According to r2SCAN+rVV10, a Pca2_1 Hf0.5Zr0.5O2(001) ferroelectric capacitor with Co-terminated CoSi2(001) electrodes under short-circuit boundary conditions (8 cation planes thick, ordered alloy, fluorite-type CoSi2 strained to fit the film, abrupt single-domain model, polarization counted from cubic fluorite, polarized from bottom to top, with one O vacancy in the outermost layer at the bottom interface, one per 53 Å², neutral cell, planes counted from the interface that the polarization points away from) (remark: not checked against measurements; the electrode is strained by up to 5.1%) has a mean net Bader charge on the cations of cation layer 7 of 2.67 e and a mean net Bader charge on the cations of cation layer 8 of 2.40 e. According to r2SCAN+rVV10, a wurtzite-phase Al0.67Sc0.33N(0001) layer between two platinum (111) contacts held at the same potential (8 cation planes thick, ordered alloy with zigzag chains of the rarer cation, fcc Pt strained to fit the film, abrupt single-domain model, with 1/3 H added for each outermost cation at its top interface, polarized away from the top interface, planes counted from the interface that the polarization points away from) (remark: not checked against measurements) has a mean net Bader charge on the cations of cation layer 7 of 2.23 e and a mean net Bader charge on the cations of cation layer 8 of 2.19 e. At the r2SCAN+rVV10 level, a shorted capacitor of tetragonal (P4mm) KNbO3 (001) between SrO-ended SrNbO3(001) electrodes (17 cation planes thick, ending in NbO2, cubic perovskite SrNbO3 strained to fit the film, abrupt single-domain model, planes counted from the interface that the polarization points away from) (remark: not checked against measurements) shows a mean net Bader charge on the cations of cation layer 7 of 2.83 e, a mean net Bader charge on the cations of cation layer 8 of 0.83 e, a mean net Bader charge on the cations of cation layer 9 of 2.81 e, a mean net Bader charge on the cations of cation layer 10 of 0.83 e, a mean net Bader charge on the cations of cation layer 11 of 2.80 e and a mean net Bader charge on the cations of cation layer 12 of 0.83 e. According to r2SCAN+rVV10, a shorted capacitor of polar (Pca21) Hf0.5Zr0.5O2 (001) between Ti-ended TiN(111) electrodes (8 cation planes thick, ordered alloy, rock-salt TiN strained to fit the film, abrupt single-domain model, polarization counted from cubic fluorite, polarized from bottom to top, with one O vacancy between cation planes 7 and 8 from the bottom, on a site that is fourfold in the bulk, one per 79 Å², neutral cell, planes counted from the interface that the polarization points away from) (remark: not checked against measurements; the film became distorted at an interface) has a mean net Bader charge on the cations of cation layer 7 of 2.43 e and a mean net Bader charge on the cations of cation layer 8 of 1.84 e. At the r2SCAN+rVV10 level, a shorted thin-film capacitor of wurtzite-structured Al0.75Sc0.25N(0001) with C-terminated TaC(111) as top and bottom electrodes (8 cation planes thick, ordered alloy with zigzag chains of the rarer cation, rock-salt TaC strained to fit the film, abrupt single-domain model, planes counted from the interface that the polarization points away from) (remark: not checked against measurements) shows a mean net Bader charge on the cations of cation layer 7 of 2.26 e and a mean net Bader charge on the cations of cation layer 8 of 2.24 e. At the r2SCAN+rVV10 level, the NiAl(110)/w-GaN(0001)/NiAl(110) heterostructure under short-circuit boundary conditions (8 cation planes thick, CsCl-type NiAl strained to fit the film, abrupt single-domain model, planes counted from the interface that the polarization points away from) (remark: not checked against measurements) shows a mean net Bader charge on the cations of cation layer 7 of 1.61 e and a mean net Bader charge on the cations of cation layer 8 of 1.23 e. At the r2SCAN+rVV10 level, a shorted capacitor of tetragonal (P4mm) BaTiO3 (001) between RuO2-ended SrRuO3(001) electrodes (9 cation planes thick, ending in BaO, cubic perovskite SrRuO3 strained to fit the film, abrupt single-domain model, polarity named as it started, planes counted from the interface that the polarization points away from) (remark: not checked against measurements; the film lost most of its polarization as it relaxed) shows a mean net Bader charge on the cations of cation layer 7 of 1.56 e, a mean net Bader charge on the cations of cation layer 8 of 2.30 e and a mean net Bader charge on the cations of cation layer 9 of 1.57 e. At the r2SCAN+rVV10 level, a shorted capacitor of polar (Pca21) Hf0.5Zr0.5O2 (001) between Mo(110) electrodes (8 cation planes thick, ordered alloy, bcc Mo strained to fit the film, abrupt single-domain model, polarization counted from cubic fluorite, with 1/2 O removed and 1/2 F added for each outermost cation at its top interface, polarized toward the top interface, planes counted from the interface that the polarization points away from) (remark: not checked against measurements) shows a mean net Bader charge on the cations of cation layer 7 of 2.66 e and a mean net Bader charge on the cations of cation layer 8 of 2.20 e. At the r2SCAN+rVV10 level, a Pca2_1 HfO2(001) ferroelectric capacitor with Si-terminated WSi2(001) electrodes under short-circuit boundary conditions (8 cation planes thick, tetragonal WSi2 strained to fit the film, abrupt single-domain model, polarization counted from cubic fluorite, planes counted from the interface that the polarization points away from) (remark: not checked against measurements) shows a mean net Bader charge on the cations of cation layer 7 of 2.65 e and a mean net Bader charge on the cations of cation layer 8 of 2.41 e. At the r2SCAN+rVV10 level, an IrAl(001)/BaTiO3(001)/IrAl(001) capacitor (P4mm film, Ir-terminated electrodes) under short-circuit boundary conditions (17 cation planes thick, ending in TiO2, CsCl-type IrAl strained to fit the film, abrupt single-domain model, planes counted from the interface that the polarization points away from) (remark: not checked against measurements; the electrode is strained by up to 6.2%) shows a mean net Bader charge on the cations of cation layer 7 of 2.29 e, a mean net Bader charge on the cations of cation layer 8 of 1.56 e, a mean net Bader charge on the cations of cation layer 9 of 2.30 e, a mean net Bader charge on the cations of cation layer 10 of 1.56 e, a mean net Bader charge on the cations of cation layer 11 of 2.30 e and a mean net Bader charge on the cations of cation layer 12 of 1.56 e. At the r2SCAN+rVV10 level, a shorted thin-film capacitor of wurtzite-structured Al0.67Sc0.33N(0001) with Ti-terminated TiN(111) as top and bottom electrodes (8 cation planes thick, ordered alloy with zigzag chains of the rarer cation, rock-salt TiN strained to fit the film, abrupt single-domain model, with 2/3 N added for each outermost cation at its top interface, polarized away from the top interface, planes counted from the interface that the polarization points away from) (remark: not checked against measurements; the electrode is strained by up to 5.6%; an electrode reconstructed) shows a mean net Bader charge on the cations of cation layer 7 of 2.22 e and a mean net Bader charge on the cations of cation layer 8 of 1.76 e. At the r2SCAN+rVV10 level, a ferroelectric o-phase (Pca21) Hf0.5Zr0.5O2 (001) layer between two grounded W (110) contacts (8 cation planes thick, ordered alloy, bcc W strained to fit the film, abrupt single-domain model, polarization counted from cubic fluorite, with 1/2 O removed and 1/2 N added for each outermost cation at its top interface, polarized toward the top interface, planes counted from the interface that the polarization points away from) (remark: not checked against measurements) shows a mean net Bader charge on the cations of cation layer 7 of 2.66 e and a mean net Bader charge on the cations of cation layer 8 of 2.26 e.